Relaxed structures from a DFT study of these cases:
- an O vacancy with added 2 H near the interface of amorphous HfO2 on monolayer MoS2
- an O vacancy near the interface of amorphous HfO2 on monolayer MoS2

They can include metastable forms and reference structures, such as a clean host or a free molecule. Learned potentials proposed many of the starting structures, and made any amorphous part.

A periodic cell (H10Hf46Mo16O95S32), relaxed in r2SCAN+rVV10:
199
Lattice="12.6898 0 0 0 10.9897 0 0 0 19.6023" pbc="T T T"
S 12.62 9.706 1.431
S 7.788 1.518 1.51
S 9.41 4.234 1.519
S 12.588 4.246 1.549
S 3.103 4.303 1.54
S 6.22 4.265 1.549
S 1.503 7 1.535
S 7.801 7.014 1.502
S 11 6.965 1.481
S 3.075 9.786 1.538
S 6.224 9.8 1.549
S 9.422 9.781 1.499
S 4.617 1.542 1.561
S 10.99 1.545 1.558
S 4.631 7.053 1.576
S 1.399 1.548 1.656
Mo 9.386 6.072 3.046
Mo 11.054 8.81 3.02
Mo 12.449 0.398 3.101
Mo 3.07 0.594 3.115
Mo 6.217 0.623 3.106
Mo 9.378 0.622 3.071
Mo 4.641 3.374 3.129
Mo 7.821 3.354 3.079
Mo 10.97 3.38 3.116
Mo 1.554 3.5 3.146
Mo 3.088 6.092 3.13
Mo 6.237 6.113 3.089
Mo 12.583 6.086 3.074
Mo 1.479 8.834 3.073
Mo 7.815 8.85 3.051
Mo 4.659 8.875 3.114
S 1.366 1.529 4.51
S 7.807 1.53 4.649
S 6.26 4.287 4.649
S 1.478 7.016 4.645
S 7.835 7.032 4.613
S 10.964 6.996 4.576
S 9.435 9.718 4.553
S 4.636 1.528 4.678
S 10.922 1.522 4.664
S 9.382 4.285 4.652
S 12.557 4.306 4.667
S 4.679 7.041 4.666
S 12.58 9.627 4.672
S 3.05 9.757 4.661
S 6.267 9.774 4.657
S 3.131 4.314 4.76
H 1.543 1.54 5.896
H 8.973 10.118 6.639
H 11.396 7.411 6.748
H 8.98 3.401 7.131
H 2.196 1.879 7.209
O 11.854 10.663 7.288
O 12.079 2.519 7.397
H 6.264 5.42 7.359
O 12.144 7.487 7.362
O 9.103 10.758 7.352
Hf 10.661 1.196 7.489
O 1.527 4.656 7.632
O 6.632 6.295 7.558
O 3.553 6.627 7.593
O 5.259 3.845 7.758
O 8.929 2.821 7.913
O 4.227 9.804 7.888
O 1.856 9.785 8.015
Hf 3.549 4.746 8.201
O 5.055 1.096 8.269
Hf 3.049 0.486 8.434
O 11.033 4.925 8.391
Hf 12.596 9.273 8.401
Hf 0.062 5.837 8.546
O 7.497 8.965 8.484
Hf 6.536 2.588 8.647
Hf 0.905 2.886 8.565
Hf 3.203 8.196 8.665
Hf 5.931 10.206 8.851
O 1.255 7.49 9.08
O 7.421 0.673 9.22
O 1.05 1.058 9.305
Hf 7.148 7.031 9.255
O 10.398 0.724 9.408
O 2.929 3.068 9.437
O 9.063 6.381 9.406
O 10.658 8.828 9.4
Hf 9.06 10.044 9.379
O 7.415 4.362 9.546
Hf 9.556 4.36 9.617
O 5.224 8.029 9.578
O 0.618 4.255 10.011
O 3.603 5.488 10.102
O 3.135 0.105 10.356
O 12.133 6.516 10.425
O 0.382 9.665 10.363
O 5.891 2.514 10.513
O 11.116 3.167 10.581
O 3.007 8.221 10.798
O 8.393 8.507 10.833
O 5.743 10.543 10.786
Hf 10.152 7.324 10.93
O 8.524 2.636 10.992
O 6.457 6.193 11.077
Hf 1.102 0.439 11.229
Hf 0.818 7.891 11.191
Hf 10.266 1.541 11.305
Hf 4.555 6.867 11.316
O 8.821 10.909 11.288
Hf 7.058 1.047 11.423
Hf 2.824 3.95 11.393
O 10.193 5.309 11.387
Hf 6.78 4.141 11.548
Hf 12.126 4.678 11.703
Hf 4.013 10.1 11.896
O 1.465 5.433 11.976
O 1.735 2.253 12.051
O 11.58 8.222 12.12
O 11.994 0.714 12.19
O 4.789 4.298 12.202
O 5.229 8.527 12.461
O 2.03 10.184 12.494
Hf 8.198 9.261 12.753
O 6.789 2.419 13.022
O 8.144 4.646 13.02
O 9.224 7.36 12.977
O 4.489 0.55 13.072
O 1.429 7.848 13.054
O 3.698 6.545 13.167
O 7.095 10.862 13.175
O 9.754 1.661 13.283
O 12.26 3.525 13.364
O 9.896 9.796 13.508
O 2.736 3.977 13.625
O 12.123 6.093 13.619
Hf 1.75 6.041 14.005
Hf 11.12 0.324 14.146
Hf 1.28 2.553 14.14
Hf 10.996 7.911 14.062
O 5.974 5.916 14.164
Hf 8.486 2.988 14.282
Hf 5.006 7.727 14.34
Hf 4.588 4.438 14.433
Hf 8.012 6.252 14.389
O 7.15 8.283 14.392
Hf 1.551 9.409 14.402
Hf 5.86 0.843 14.468
O 12.199 9.555 14.538
O 1.656 0.502 14.649
O 3.519 9.066 14.817
O 4.74 2.468 15.106
O 9.954 6.138 15.125
Hf 11.517 4.744 15.184
O 12.397 1.726 15.338
O 0.892 4.521 15.306
O 1.32 7.493 15.392
O 7.484 1.753 15.532
O 10.14 3.236 15.453
O 7.764 4.497 15.497
O 3.373 5.753 15.475
O 5.667 10.246 15.662
O 10.132 0.501 15.809
O 9.883 8.676 15.868
O 2.217 2.559 16.085
O 11.944 6.517 16.402
O 5.199 7.749 16.359
O 7.809 6.89 16.465
O 5.247 4.47 16.566
Hf 7.045 8.847 16.62
O 1.598 9.638 16.635
Hf 1.236 0.684 16.709
Hf 3.858 9.475 16.846
Hf 11.183 2.05 17.043
Hf 4.192 2.428 17.079
Hf 10.127 7.083 17.11
O 8.035 10.494 17.139
O 11.792 4.051 17.153
O 3.303 0.493 17.267
Hf 1.184 3.948 17.289
Hf 7.163 5.031 17.329
Hf 0.778 7.694 17.265
O 12.032 0.083 17.386
Hf 3.761 5.949 17.449
Hf 10.213 10.153 17.37
Hf 7.707 1.513 17.514
O 1.579 5.886 17.842
O 3.017 7.876 17.784
O 5.757 1.544 17.887
O 11.555 8.435 17.921
O 0.503 2.173 17.994
O 3.203 3.958 18.027
O 7.81 3.397 18.116
O 5.604 9.374 18.143
O 9.712 1.22 18.187
O 9.121 5.63 18.212
O 8.891 8.481 18.241
O 5.622 6.015 18.501
H 5.8 10.195 18.619
H 9.492 4.888 18.706
H 5.755 6.685 19.185
H 8.763 8.313 19.183

A periodic cell (H10Hf46Mo16O95S32, charge +2), relaxed in r2SCAN+rVV10:
199
Lattice="12.6898 0 0 0 10.9897 0 0 0 19.6023" pbc="T T T"
S 7.682 1.294 1.521
S 6.092 4.039 1.531
S 9.298 4.029 1.522
S 12.481 4.031 1.541
S 1.37 6.787 1.538
S 7.682 6.793 1.509
S 10.886 6.78 1.495
S 2.955 9.551 1.548
S 9.29 9.564 1.534
S 12.485 9.553 1.516
S 1.36 1.294 1.569
S 4.51 1.297 1.561
S 10.889 1.301 1.557
S 2.933 4.035 1.583
S 4.496 6.803 1.573
S 6.097 9.547 1.562
Mo 10.89 8.614 3.049
Mo 2.939 0.375 3.128
Mo 6.108 0.384 3.111
Mo 9.275 0.394 3.086
Mo 12.461 0.369 3.114
Mo 1.353 3.124 3.137
Mo 4.529 3.127 3.121
Mo 7.696 3.132 3.072
Mo 10.881 3.141 3.101
Mo 2.938 5.873 3.126
Mo 6.112 5.876 3.086
Mo 9.281 5.879 3.053
Mo 12.464 5.875 3.082
Mo 1.366 8.617 3.088
Mo 4.526 8.627 3.122
Mo 7.69 8.618 3.078
S 7.694 1.313 4.65
S 6.133 4.052 4.647
S 9.276 4.066 4.63
S 7.708 6.791 4.625
S 10.854 6.788 4.604
S 9.294 9.511 4.588
S 12.462 9.498 4.619
S 1.343 1.277 4.679
S 4.529 1.295 4.682
S 10.841 1.304 4.657
S 2.955 4.045 4.694
S 12.451 4.07 4.662
S 1.347 6.793 4.662
S 4.544 6.786 4.666
S 2.934 9.523 4.674
S 6.128 9.535 4.671
H 9.129 10.09 6.638
H 0.096 0.21 6.844
H 11.174 7.467 7.005
H 9.016 3.526 7.119
H 2.3 2.034 7.302
O 9.311 10.727 7.344
O 12.004 10.8 7.253
O 12.107 2.5 7.378
H 6.262 5.492 7.405
O 12.057 7.541 7.391
Hf 10.552 1.386 7.555
O 1.545 4.725 7.627
O 6.661 6.362 7.568
O 3.565 6.693 7.629
O 8.967 2.876 7.845
O 5.263 3.931 7.779
O 4.245 9.888 7.861
O 1.847 9.886 7.987
O 5.082 1.173 8.279
Hf 3.558 4.811 8.263
Hf 3.076 0.575 8.431
O 11.028 4.955 8.37
Hf 0.056 5.871 8.548
O 7.542 9.042 8.478
Hf 12.643 9.261 8.498
Hf 0.944 2.94 8.553
Hf 3.222 8.294 8.647
Hf 6.534 2.656 8.66
Hf 5.955 10.27 8.845
O 1.24 7.591 9.02
O 7.479 0.738 9.169
O 1.07 1.125 9.322
Hf 7.186 7.104 9.261
O 10.45 0.795 9.407
O 9.109 6.47 9.426
O 10.713 8.932 9.408
Hf 9.078 10.106 9.403
O 2.938 3.158 9.501
O 7.464 4.423 9.54
O 5.262 8.139 9.564
Hf 9.584 4.448 9.67
O 0.6 4.335 9.975
O 3.663 5.548 10.151
O 3.174 0.173 10.35
O 12.162 6.587 10.418
O 0.449 9.703 10.401
O 5.926 2.582 10.523
O 11.141 3.237 10.599
O 3.018 8.28 10.761
O 8.441 8.59 10.843
O 5.8 10.625 10.776
O 8.566 2.707 10.991
Hf 10.196 7.399 10.966
O 6.478 6.263 11.066
Hf 0.87 7.914 11.224
O 8.865 0.005 11.29
Hf 1.157 0.519 11.25
Hf 10.311 1.611 11.338
Hf 4.59 6.988 11.308
Hf 7.101 1.124 11.438
Hf 2.91 4.016 11.449
O 10.237 5.387 11.409
Hf 6.821 4.213 11.565
Hf 12.176 4.738 11.716
Hf 4.071 10.218 11.912
O 1.507 5.503 11.969
O 1.786 2.324 12.079
O 11.639 8.287 12.134
O 12.041 0.776 12.195
O 4.854 4.312 12.255
O 5.249 8.621 12.473
O 2.1 10.275 12.516
Hf 8.252 9.341 12.774
O 4.565 0.684 13.044
O 6.858 2.492 13.028
O 8.187 4.726 13.021
O 9.278 7.438 12.985
O 3.748 6.607 13.147
O 1.494 7.927 13.066
O 7.144 10.937 13.182
O 9.813 1.741 13.298
O 12.311 3.593 13.376
O 9.955 9.874 13.514
O 12.181 6.164 13.619
O 2.783 4.061 13.656
Hf 1.803 6.113 14.017
Hf 11.054 7.98 14.084
Hf 11.181 0.396 14.162
Hf 1.333 2.627 14.166
O 6.021 5.989 14.177
Hf 8.541 3.073 14.293
Hf 5.041 7.791 14.348
Hf 8.057 6.33 14.396
O 7.191 8.36 14.391
Hf 1.608 9.492 14.417
Hf 5.916 0.932 14.479
Hf 4.645 4.505 14.458
O 12.254 9.627 14.555
O 1.71 0.582 14.674
O 3.574 9.151 14.828
O 4.789 2.54 15.136
O 9.999 6.207 15.126
Hf 11.569 4.819 15.19
O 0.944 4.601 15.323
O 12.45 1.804 15.36
O 1.385 7.57 15.397
O 7.534 1.836 15.537
O 10.191 3.314 15.47
O 7.809 4.574 15.506
O 3.442 5.856 15.477
O 5.719 10.338 15.667
O 10.183 0.582 15.82
O 9.93 8.752 15.872
O 2.269 2.639 16.114
O 11.989 6.62 16.375
O 5.253 7.837 16.368
O 7.859 6.969 16.469
O 5.294 4.546 16.595
Hf 7.096 8.935 16.609
O 1.646 9.716 16.648
Hf 1.284 0.763 16.734
Hf 3.908 9.556 16.855
Hf 11.231 2.134 17.056
Hf 4.241 2.503 17.109
Hf 10.169 7.152 17.111
O 11.839 4.142 17.168
O 8.089 10.578 17.151
O 3.348 0.572 17.301
Hf 1.233 4.03 17.305
Hf 7.209 5.112 17.335
Hf 0.824 7.775 17.261
O 12.078 0.162 17.412
Hf 10.261 10.226 17.365
Hf 7.757 1.597 17.515
Hf 3.813 6.035 17.457
O 1.623 5.972 17.849
O 3.074 7.958 17.805
O 5.809 1.608 17.916
O 11.595 8.498 17.944
O 0.547 2.258 18.022
O 7.838 3.478 18.144
O 3.256 4.048 18.056
O 5.661 9.49 18.144
O 9.755 1.311 18.206
O 9.176 5.697 18.225
O 8.927 8.549 18.233
O 5.684 6.133 18.512
H 5.848 10.361 18.528
H 9.553 4.915 18.647
H 5.849 6.925 19.039
H 8.805 8.399 19.177

A periodic cell (H10Hf46Mo16O95S32, charge +2), relaxed in r2SCAN+rVV10:
199
Lattice="12.6898 0 0 0 10.9897 0 0 0 19.6023" pbc="T T T"
S 7.779 1.403 1.51
S 10.993 1.408 1.54
S 6.194 4.146 1.533
S 9.4 4.128 1.516
S 12.584 4.134 1.534
S 1.475 6.891 1.532
S 7.78 6.894 1.5
S 10.987 6.878 1.482
S 3.058 9.66 1.54
S 6.2 9.659 1.55
S 9.396 9.669 1.504
S 12.594 9.657 1.496
S 1.467 1.404 1.556
S 4.613 1.41 1.557
S 3.041 4.148 1.584
S 4.599 6.917 1.576
Mo 9.382 5.98 3.042
Mo 10.995 8.721 3.026
Mo 3.041 0.487 3.119
Mo 6.212 0.492 3.102
Mo 9.377 0.495 3.065
Mo 12.567 0.472 3.097
Mo 1.457 3.23 3.129
Mo 4.633 3.235 3.122
Mo 7.799 3.236 3.067
Mo 10.983 3.241 3.094
Mo 3.041 5.983 3.127
Mo 6.214 5.985 3.085
Mo 12.567 5.977 3.072
Mo 1.467 8.725 3.078
Mo 4.631 8.74 3.116
Mo 7.799 8.726 3.059
S 7.802 1.415 4.637
S 10.946 1.394 4.641
S 6.239 4.161 4.645
S 9.381 4.167 4.625
S 7.815 6.903 4.616
S 10.954 6.898 4.583
S 9.405 9.617 4.568
S 12.562 9.609 4.608
S 1.439 1.382 4.667
S 4.633 1.4 4.678
S 3.056 4.152 4.695
S 12.552 4.171 4.656
S 1.445 6.902 4.656
S 4.647 6.902 4.665
S 3.033 9.635 4.664
S 6.239 9.643 4.659
H 8.939 10.155 6.643
H 11.25 7.316 6.943
H 9.077 3.472 7.141
H 2.319 1.951 7.333
H 6.298 5.479 7.33
O 11.91 10.635 7.29
O 9.138 10.797 7.337
O 12.106 2.549 7.407
O 12.101 7.437 7.387
Hf 10.745 1.168 7.501
O 1.609 4.65 7.649
O 6.666 6.344 7.558
O 3.628 6.577 7.588
O 5.37 3.806 7.793
O 4.232 9.793 7.834
O 8.964 2.891 7.916
O 1.825 9.65 7.927
Hf 3.628 4.706 8.254
Hf 2.846 0.339 8.367
O 11.06 4.941 8.375
Hf 12.551 9.207 8.428
O 4.846 1.141 8.452
Hf 0.963 2.887 8.543
O 7.5 8.992 8.475
Hf 0.116 5.811 8.574
Hf 3.238 8.14 8.643
Hf 6.808 2.757 8.674
Hf 5.894 10.152 8.878
O 7.351 0.699 9.136
O 1.296 7.452 9.071
H 4.68 1.701 9.242
O 1.016 1.032 9.271
Hf 7.192 7.045 9.274
O 10.414 0.738 9.404
O 9.12 6.447 9.396
O 10.646 8.869 9.396
Hf 9.041 10.082 9.369
O 2.974 3.116 9.527
Hf 9.627 4.431 9.638
O 7.473 4.487 9.552
O 5.254 8.088 9.576
O 0.628 4.249 10.015
O 3.646 5.531 10.112
O 3.085 0.052 10.304
O 0.416 9.648 10.348
O 12.146 6.544 10.417
O 5.918 2.59 10.454
O 11.112 3.21 10.614
O 3.026 8.223 10.789
O 8.393 8.544 10.83
O 5.724 10.589 10.786
O 8.499 2.652 10.882
Hf 10.172 7.378 10.951
O 6.473 6.239 11.092
Hf 1.088 0.455 11.232
Hf 0.858 7.881 11.202
Hf 10.259 1.571 11.293
O 8.787 10.958 11.255
Hf 7.034 1.087 11.411
Hf 2.83 3.992 11.425
O 10.216 5.364 11.406
Hf 4.567 6.901 11.352
Hf 6.781 4.192 11.579
Hf 12.146 4.712 11.727
Hf 3.994 10.135 11.893
O 1.474 5.495 11.97
O 1.741 2.27 12.054
O 11.609 8.254 12.124
O 11.978 0.729 12.166
O 4.806 4.34 12.22
O 5.223 8.577 12.468
O 2.023 10.227 12.504
Hf 8.194 9.304 12.755
O 4.5 0.615 13.026
O 6.803 2.468 12.989
O 8.159 4.683 13.014
O 9.235 7.407 12.979
O 1.452 7.889 13.068
O 3.712 6.576 13.188
O 7.096 10.911 13.165
O 9.746 1.712 13.255
O 12.28 3.555 13.373
O 9.899 9.845 13.488
O 2.74 4.017 13.636
O 12.14 6.127 13.627
Hf 1.752 6.08 14.024
Hf 11.117 0.371 14.141
Hf 11.008 7.955 14.063
Hf 1.298 2.58 14.154
O 5.983 5.963 14.173
Hf 8.495 3.029 14.288
Hf 8.023 6.298 14.393
Hf 5.018 7.78 14.356
O 7.159 8.329 14.393
Hf 1.55 9.449 14.418
Hf 5.849 0.881 14.456
Hf 4.592 4.488 14.456
O 12.199 9.609 14.535
O 1.679 0.538 14.667
O 3.517 9.1 14.827
O 4.743 2.508 15.11
O 9.965 6.177 15.124
Hf 11.526 4.779 15.195
O 12.408 1.756 15.342
O 0.899 4.557 15.321
O 1.31 7.531 15.402
O 7.475 1.791 15.511
O 10.147 3.268 15.451
O 7.769 4.538 15.495
O 3.37 5.79 15.496
O 5.666 10.279 15.64
O 10.131 0.547 15.806
O 9.902 8.716 15.862
O 2.228 2.597 16.102
O 11.948 6.544 16.422
O 5.206 7.792 16.376
O 7.818 6.932 16.463
O 5.252 4.507 16.581
Hf 7.049 8.894 16.616
O 1.598 9.672 16.649
Hf 1.244 0.719 16.724
Hf 3.854 9.51 16.855
Hf 11.19 2.083 17.046
Hf 4.2 2.461 17.088
Hf 10.129 7.118 17.108
O 8.043 10.537 17.13
O 11.795 4.081 17.163
O 3.309 0.529 17.286
Hf 1.19 3.983 17.301
Hf 7.17 5.071 17.327
Hf 0.777 7.725 17.276
O 12.032 0.119 17.395
Hf 10.218 10.188 17.36
Hf 7.718 1.556 17.491
Hf 3.765 5.984 17.464
O 3.023 7.911 17.805
O 5.772 1.566 17.891
O 1.583 5.92 17.864
O 11.552 8.466 17.941
O 0.51 2.207 18.012
O 7.809 3.435 18.122
O 3.216 3.993 18.051
O 5.608 9.464 18.138
O 9.713 1.26 18.195
O 9.131 5.664 18.219
O 8.881 8.518 18.233
O 5.642 6.069 18.51
H 5.791 10.338 18.519
H 9.511 4.888 18.651
H 5.803 6.827 19.086
H 8.753 8.342 19.171

A periodic cell (H10Hf46Mo16O95S32, charge +2), relaxed in r2SCAN+rVV10:
199
Lattice="12.6898 0 0 0 10.9897 0 0 0 19.6023" pbc="T T T"
S 7.768 1.427 1.512
S 10.979 1.433 1.544
S 6.184 4.17 1.532
S 9.388 4.153 1.52
S 12.569 4.159 1.535
S 1.461 6.916 1.529
S 7.769 6.919 1.501
S 10.973 6.903 1.484
S 3.046 9.685 1.538
S 9.383 9.696 1.505
S 12.58 9.684 1.497
S 1.453 1.429 1.556
S 4.6 1.435 1.555
S 3.028 4.172 1.579
S 4.589 6.942 1.571
S 6.188 9.686 1.551
Mo 9.369 6.006 3.045
Mo 10.983 8.747 3.028
Mo 3.028 0.512 3.117
Mo 6.198 0.518 3.103
Mo 9.365 0.52 3.07
Mo 12.554 0.498 3.099
Mo 1.445 3.255 3.127
Mo 4.62 3.26 3.118
Mo 7.787 3.261 3.069
Mo 10.971 3.266 3.098
Mo 3.03 6.009 3.12
Mo 6.201 6.01 3.083
Mo 12.555 6.003 3.072
Mo 1.455 8.75 3.076
Mo 4.618 8.765 3.114
Mo 7.786 8.751 3.06
S 7.786 1.44 4.64
S 10.935 1.419 4.646
S 6.225 4.186 4.643
S 9.368 4.192 4.628
S 7.8 6.928 4.618
S 10.943 6.923 4.584
S 9.392 9.64 4.57
S 12.552 9.634 4.609
S 1.429 1.409 4.668
S 4.618 1.427 4.675
S 3.044 4.179 4.69
S 12.541 4.197 4.658
S 1.435 6.926 4.652
S 4.633 6.926 4.662
S 3.022 9.66 4.663
S 6.225 9.668 4.659
H 8.981 10.134 6.661
H 11.311 7.395 6.89
H 8.999 3.416 7.083
H 2.391 2.019 7.327
O 11.91 10.652 7.291
O 9.143 10.793 7.348
O 12.107 2.557 7.436
H 6.292 5.43 7.38
O 12.144 7.473 7.376
Hf 10.737 1.176 7.514
O 6.66 6.303 7.584
O 3.614 6.627 7.59
O 5.313 3.837 7.735
O 1.603 4.673 7.665
O 8.892 2.829 7.854
O 4.264 9.803 7.86
O 1.886 9.765 8.006
Hf 3.607 4.763 8.241
O 5.102 1.118 8.261
Hf 3.067 0.466 8.393
O 11.037 4.939 8.388
Hf 12.63 9.255 8.429
Hf 6.651 2.599 8.526
Hf 0.986 2.878 8.533
O 7.526 9.008 8.457
Hf 0.086 5.825 8.562
Hf 3.237 8.197 8.662
Hf 5.951 10.234 8.848
O 1.283 7.482 9.072
O 7.452 0.701 9.222
O 1.105 1.059 9.283
Hf 7.166 7.103 9.255
O 10.432 0.734 9.421
O 9.051 6.38 9.414
O 10.671 8.838 9.394
Hf 9.081 10.066 9.383
O 3.05 3.112 9.559
O 7.403 4.281 9.557
Hf 9.567 4.384 9.612
O 5.256 8.076 9.582
O 0.656 4.224 10.031
O 3.604 5.565 10.113
O 3.192 0.141 10.331
H 4.839 2.347 10.376
O 12.134 6.519 10.407
O 0.424 9.667 10.375
O 5.803 2.492 10.459
O 11.086 3.197 10.591
O 3.031 8.259 10.796
O 8.4 8.527 10.823
O 5.785 10.561 10.788
Hf 10.164 7.345 10.931
O 8.471 2.616 11.001
O 6.483 6.205 11.06
Hf 1.129 0.469 11.227
Hf 0.842 7.872 11.201
Hf 10.278 1.558 11.319
Hf 4.585 6.912 11.322
O 8.842 10.918 11.296
Hf 2.769 4.04 11.418
O 10.191 5.332 11.386
Hf 7.097 1.027 11.469
Hf 6.799 4.182 11.582
Hf 12.119 4.698 11.706
Hf 4.035 10.127 11.888
O 1.429 5.54 11.963
O 1.739 2.292 12.064
O 11.597 8.225 12.114
O 12.007 0.738 12.176
O 4.801 4.287 12.184
O 5.248 8.557 12.477
O 2.073 10.257 12.506
Hf 8.216 9.267 12.765
O 4.561 0.613 13.007
O 6.79 2.45 13.006
O 8.154 4.677 13.015
O 9.235 7.383 12.979
O 3.703 6.56 13.144
O 1.452 7.912 13.06
O 7.145 10.891 13.208
O 9.767 1.691 13.285
O 12.267 3.563 13.368
O 9.915 9.818 13.505
O 2.722 4.045 13.623
O 12.134 6.129 13.631
Hf 1.745 6.096 14.015
O 5.983 5.935 14.142
Hf 11.014 7.941 14.068
Hf 11.134 0.352 14.152
Hf 1.288 2.59 14.151
Hf 8.503 3.02 14.289
Hf 4.588 4.47 14.427
Hf 8.02 6.289 14.401
Hf 4.998 7.74 14.351
O 7.155 8.308 14.398
Hf 1.569 9.463 14.409
Hf 5.863 0.882 14.473
O 12.214 9.59 14.539
O 1.676 0.55 14.663
O 3.534 9.103 14.818
O 4.734 2.5 15.102
O 9.96 6.17 15.13
Hf 11.526 4.781 15.193
O 12.406 1.763 15.343
O 0.901 4.567 15.318
O 1.33 7.542 15.395
O 7.487 1.789 15.522
O 10.147 3.269 15.458
O 7.77 4.528 15.495
O 3.401 5.823 15.463
O 5.672 10.288 15.664
O 10.142 0.537 15.812
O 9.893 8.71 15.873
O 2.228 2.607 16.097
O 11.952 6.564 16.399
O 5.21 7.783 16.368
O 7.813 6.921 16.468
O 5.25 4.502 16.565
Hf 7.056 8.887 16.611
O 1.61 9.682 16.64
Hf 1.249 0.727 16.723
Hf 3.867 9.518 16.849
Hf 11.193 2.086 17.049
Hf 4.202 2.473 17.085
Hf 10.133 7.115 17.112
O 8.046 10.531 17.143
O 11.797 4.091 17.163
O 3.313 0.536 17.282
Hf 1.192 3.992 17.298
Hf 7.169 5.061 17.327
Hf 0.784 7.738 17.265
O 12.041 0.121 17.397
Hf 3.772 5.998 17.444
Hf 10.223 10.186 17.368
Hf 7.718 1.551 17.503
O 1.588 5.933 17.845
O 3.03 7.92 17.797
O 5.771 1.577 17.889
O 11.558 8.467 17.942
O 0.512 2.216 18.01
O 3.217 4.008 18.04
O 7.814 3.431 18.128
O 5.617 9.431 18.143
O 9.719 1.259 18.198
O 9.13 5.66 18.219
O 8.887 8.51 18.239
O 5.637 6.063 18.505
H 5.811 10.286 18.555
H 9.508 4.885 18.653
H 5.799 6.83 19.069
H 8.747 8.324 19.174
